{"formula": "(112) Pd₅ZnP surface", "sg": "P4/mmm, tetragonal", "xc": "r2SCAN meta-GGA", "surface formation energy [J m⁻²]": 1.39}
{"formula": "(100) Ba₁₁Cd₈Bi₁₄ surface", "sg": "C2/m, monoclinic", "xc": "GGA-PBEsol", "surface formation energy [J m⁻²]": 0.40}
{"formula": "LiMgIn", "sg": "P63/mmc", "case": "(10-13) surface", "xc": "r2SCAN meta-GGA", "surface formation energy [J m⁻²]": 0.69}
{"formula": "(301) Ta₈Os surface", "sg": "I4/mmm, tetragonal", "xc": "r2SCAN+rVV10", "surface formation energy [J m⁻²]": 3.05}
{"formula": "Bi3VO7", "sg": "P-1", "case": "(001) surface", "xc": "r2SCAN+rVV10", "surface formation energy [J m⁻²]": 0.50}
{"formula": "(101̄2) NiAs-type TiSb surface", "sg": "P6₃/mmc, hexagonal", "xc": "r2SCAN+rVV10", "surface formation energy [J m⁻²]": 1.36}
{"formula": "SrCdBi2", "sg": "I4/mmm", "case": "(116) surface", "xc": "r2SCAN+rVV10", "surface formation energy [J m⁻²]": 0.67}
{"formula": "diamond (C)", "case": "(110)-oriented surface", "observed": "C (diamond, Fd-3m): surface energy = 5 J/m² (freshly cleaved, rounded value)", "xc": "r2SCAN meta-GGA", "surface formation energy [J m⁻²]": 4.89}